DFT results

When a neutral B interstitial in Hf5TiN6 [R32] (48-atom cell, from the pure elements) is calculated with PET-MAD-S 1.6 (machine-learned potential), the energy of formation is 4.95 eV. When the neutral Zn_Cd defect in ordered Cd0.25Zn0.75O [R-3m, No. 166] (32-atom cell, from the pure elements) is calculated with BLYP (remark: doubtful: it includes the strain energy of another functional's geometry), the energy of formation is -1.06 eV. We ran r2SCAN-L on S substituting for Te (site 1 of 2) in SrSn2Te3 [C2/m] (1 in 15) (remark: doubtful: the cells may differ in a second way, such as a distortion that only some of them made, so their differences needn't come from the stated change) and found that its theoretical largest eigenvalue gap in the neighborhood of the Fermi level is 1.230 eV and its theoretical ε(lowest unoccupied) − ε(highest occupied) is 1.230 eV. We ran BEEF-vdW on Ag2Al(100) surface [C2/c, No. 15] (14.2 Å film) and found that its WF is 4.40 eV.